{"formula": "AlCGaO", "sg": "No. 156", "case": "at 15 GPa", "xc": "RPBE", "remark": "doubtful: the average over energy may be far from the value at the Fermi level itself, and can even change the other way", "average DOS within approximately ±0.2 eV of the Fermi level [states/eV per atom]": 0.100}
{"formula": "CrFeNiPt", "sg": "No. 25", "xc": "revTPSS", "average DOS within approximately ±0.4 eV of the Fermi level [states/eV per atom]": 0.881, "maximum site-projected spin moment [μ_B]": 2.822}
{"formula": "AlAs4Ga3", "sg": "No. 38", "case": "-1.5% strain applied along the [001] axis", "xc": "GFN1-xTB (tight binding)", "cell volume per atom [A^3/atom]": 23}
{"formula": "Ir", "measured": "shear modulus 209 GPa (fcc), Young's modulus 538 GPa (fcc), C11 600 GPa (single crystal, 294 K), C12 242 GPa (fcc, 298 K)", "xc": "LDA", "total DOS at the Fermi energy [states/eV per atom]": 0.882, "mean Fermi speed [10⁵ m/s]": 8.311, "Hill-averaged shear modulus G_H [GPa]": 252.5, "Young's modulus (Voigt–Reuss–Hill average) [GPa]": 627.5, "stiffness matrix element C11 [GPa]": 674.7, "stiffness matrix element C12 [GPa]": 271.9}
{"formula": "HfN8VZr6", "sg": "No. 10", "xc": "PBEsol", "cell volume per atom [A^3/atom]": 11}
{"formula": "HfO4Zr", "sg": "No. 88", "case": "-1% strain applied along the [001] axis", "xc": "PBE", "cell volume per atom [A^3/atom]": 11}
{"formula": "Ge2STe", "sg": "No. 6", "case": "ε_biax = +1.6% in the (001) plane", "xc": "PBEsol", "calculated lowest direct bandgap [eV]": 0.380}
{"formula": "GeO4Sn", "sg": "No. 119", "case": "+2.4% strain applied along the [001] axis", "xc": "PBE", "min. optical phonon freq. at Γ (imag. as negative) [1/cm]": 139.0}
{"formula": "Ge5SiN8", "sg": "R-3m", "case": "-2.4% biaxial strain in the (0001) plane", "xc": "PBEsol", "strain component in the direction normal to (0001) [%]": 0.760}
{"formula": "Ge4NiPt7Si4", "sg": "No. 6", "case": "ε_biax = +1.5% in the (001) plane", "xc": "PBE", "calculated bandgap energy [eV]": 0.0}
{"formula": "zinc-blende GaAs", "sg": "F-43m", "case": "+4.5% shear strain between [110] and [001]", "measured": "unstrained GaAs (cubic, F-43m): band gap 1.42 eV (direct)", "xc": "PBE0@PBE", "calculated bandgap energy [eV]": 1.5}
{"formula": "Eu2O6TiZr", "sg": "No. 123", "xc": "LAK", "calculated bandgap energy [eV]": 0.0}
{"formula": "HfSi4TaTi2", "sg": "No. 47", "xc": "r2SCAN", "average DOS within approximately ±0.2 eV of the Fermi level [states/eV per atom]": 0.529}
{"formula": "FeO2Zn", "sg": "No. 123", "xc": "LDA", "average DOS within approximately ±0.2 eV of the Fermi level [states/eV per atom]": 0.485, "mean Fermi speed [10⁵ m/s]": 3.786, "spin polarization around the Fermi energy [%]": -58.55, "maximum site-projected spin moment [μ_B]": 2.408}
{"formula": "Hf2S6Zr", "sg": "No. 148", "case": "ε_biax = +2% in the (0001) plane", "xc": "PBE+D3(BJ)", "cell volume per atom [A^3/atom]": 22}
{"formula": "Br10ClIRb12", "sg": "No. 12", "case": "at 4.5 GPa", "xc": "PBEsol", "cell volume per atom [A^3/atom]": 29}